* NdCrOSe2 (C2/m): DFT-r2SCAN phonon free energy at 50 K 39 meV atom⁻¹, phonon free energy at 100 K 36 meV atom⁻¹, phonon free energy at 200 K 21 meV atom⁻¹, phonon free energy at 298 K -5 meV atom⁻¹, phonon free energy at 600 K -125 meV atom⁻¹, phonon free energy at 1000 K -343 meV atom⁻¹
* Mg6Ge2Si (Immm, #71): DFT-r2SCAN phonon free energy at 50 K 38 meV atom⁻¹, phonon free energy at 100 K 36 meV atom⁻¹, phonon free energy at 200 K 23 meV atom⁻¹, phonon free energy at 298 K -1 meV atom⁻¹, phonon free energy at 600 K -116 meV atom⁻¹, phonon free energy at 1000 K -328 meV atom⁻¹
* Rb2Tl2PdO6 (C2/m): DFT-r2SCAN phonon free energy at 50 K 50 meV atom⁻¹, phonon free energy at 100 K 47 meV atom⁻¹, phonon free energy at 200 K 32 meV atom⁻¹, phonon free energy at 298 K 9 meV atom⁻¹, phonon free energy at 600 K -102 meV atom⁻¹, phonon free energy at 1000 K -307 meV atom⁻¹
* alpha-Na2S2: DFT-r2SCAN phonon free energy at 50 K 32 meV atom⁻¹, phonon free energy at 100 K 29 meV atom⁻¹, phonon free energy at 200 K 10 meV atom⁻¹, phonon free energy at 298 K -19 meV atom⁻¹, phonon free energy at 600 K -151 meV atom⁻¹, phonon free energy at 1000 K -385 meV atom⁻¹
* FeRbSe2 (C2/c, #15): r²SCAN+rVV10 phonon free energy at 50 K 24 meV atom⁻¹, phonon free energy at 100 K 17 meV atom⁻¹, phonon free energy at 200 K -10 meV atom⁻¹, phonon free energy at 298 K -48 meV atom⁻¹, phonon free energy at 600 K -208 meV atom⁻¹, phonon free energy at 1000 K -479 meV atom⁻¹
* Ga4Cr (Im-3m, #229): DFT-r2SCAN phonon free energy at 50 K 35 meV atom⁻¹, phonon free energy at 100 K 31 meV atom⁻¹, phonon free energy at 200 K 14 meV atom⁻¹, phonon free energy at 298 K -14 meV atom⁻¹, phonon free energy at 600 K -141 meV atom⁻¹, phonon free energy at 1000 K -369 meV atom⁻¹
* ThCr2Si2-type Pd2LaAs2: DFT-r2SCAN phonon free energy at 50 K 20 meV atom⁻¹, phonon free energy at 100 K 13 meV atom⁻¹, phonon free energy at 200 K -15 meV atom⁻¹, phonon free energy at 298 K -54 meV atom⁻¹, phonon free energy at 600 K -219 meV atom⁻¹, phonon free energy at 1000 K -498 meV atom⁻¹
* Cu2BaSiSeS3 (P1, #1): DFT-r2SCAN phonon free energy at 50 K 36 meV atom⁻¹, phonon free energy at 100 K 31 meV atom⁻¹, phonon free energy at 200 K 10 meV atom⁻¹, phonon free energy at 298 K -21 meV atom⁻¹, phonon free energy at 600 K -157 meV atom⁻¹, phonon free energy at 1000 K -395 meV atom⁻¹